Formula & Symmetry & Case & Functional & Result \\
\hline
Tm6CoBi2 & P-62m & (11-20) surface, ending in 2 Tm over CoBi2 & r²SCAN+rVV10 & workfunction 3.25 eV \\
(100) KAgSe surface & P4/nmm, No. 129 & outermost layer KAgSe, subsurface KAgSe & r²SCAN+rVV10 & energy of occupied surface states above the valence band maximum 0.27 eV; direction-averaged surface stress (tensile positive) 0.1 N/m \\